We ran harmonic transition-state theory on r2SCAN+rVV10//rev-vdW-DF2 on the reaction MoO2(C2H4)I* → MoO2I* + C2H4* on Mo(110) (remark: the same calculation in rev-vdW-DF2 missed its lab check on barriers; a bond is so stretched that an adsorbate may be little more than its pieces) and found that its log10 of the reverse rate constant in s⁻¹ at 300 °C, per site at unit coverages is 2.9.